When the Ru_Mo–Ru_Mo defect pair in Mo (space group Im-3m) (108-site supercell, 2.95 Å apart, on lattice sites 3.15 Å apart, sharing 4 host neighbours) is calculated with RPBE on rescaled r2SCAN geometries (remark: the same calculation in r2SCAN missed its lab check on indium's pairs in Cu and Ag), the binding energy (positive for attraction) is 0.073 eV. We ran PBEsol on rescaled r2SCAN geometries on the C-H pair (interstitial C and interstitial H) in Ru (space group P63/mmc) (96-site supercell, 4.26 Å apart, sharing no host neighbours, C beside 6 Ru, H beside 6 Ru) (remark: not checked against measurements) and found that its binding energy (positive for attraction) is 0.012 eV.